First-principles data

W2SSeTe2 [P3m1], neutral H interstitial defect, 24-atom cell, μ_i = μ_i(pure element) by r2SCAN+rVV10 -> formation enthalpy 1.32 eV
AlCTiW [P-3m1, trigonal], neutral C self-interstitial, supercell of 32 atoms by DFT-LDA -> largest displacement of a host atom 0.195 Å
NbW$_{2}$(001) [I4/mmm, tetragonal], 9.7 Å slab by DFT (PBE) -> work function 4.09 eV
GeMo$_{2}$Si$_{5}$V [Cm, monoclinic] by DFT-LDA -> mean density of states in a window of roughly ±0.2 eV centred on E$_{F}$ 0.347 states/eV per atom